crystal & space group & theory & total magnetic moment per atom [Bohr magnetons per atom] \\
\hline
InMnO$_{3}$ & Pnma & r2SCAN+U & 0.80 \\